{"formula": "gas-phase reaction BMe2(acac) → BMe2 + acac", "case": "acac: acetylacetonato", "xc": "CCSD(T)//PBE0-D3(BJ)", "remark": "not checked against measurements", "bond dissociation enthalpy, ΔH_298 [kJ mol⁻¹]": 548.7}
{"formula": "electron-attachment-induced fragmentation of vapor-phase ScCl3(AsH3) into ScCl2(AsH3)⁻ and neutral Cl", "xc": "B2GP-PLYP-D3(BJ)//ωB97X-D3(BJ)", "remark": "not checked against measurements; a ground state's spin is unsure", "0 K thermochemical threshold energy [eV]": 4.62}
{"formula": "monoclinic ZrO2", "sg": "P21/c", "case": "N on O's site, on the 4e site with 3 Zr + 1 O neighbours at a mean 2.21 Å, with the pure elements as reservoirs", "xc": "r2SCAN with HSE06 band edges", "remark": "not checked against measurements", "formation energy for EF in the middle of the band gap [eV]": 4.95, "stable charge state q at midgap EF [e]": -1}
{"formula": "Ruddlesden-Popper-type Sr2TiO4", "case": "(001) film clamped to the lattice of SrRuO3, space group I4/mmm, the ideal Ruddlesden-Popper cell's axes a ≤ b", "xc": "DFT (PBEsol)", "remark": "the same calculation in r2SCAN+rVV10 missed its lab check; r2SCAN+rVV10 missed a lab check of how strain shifts anatase's soft mode", "a-axis soft-mode frequency [cm⁻¹]": 98, "soft-mode frequency along the b axis [cm⁻¹]": 98, "soft-mode wavenumber along c [cm⁻¹]": 212, "relative contribution of the soft mode to the lattice dielectric constant along a": 0.91, "soft-mode fraction of the ionic dielectric constant along b": 0.91, "fractional soft-mode contribution to ε_ion along c": 0.32}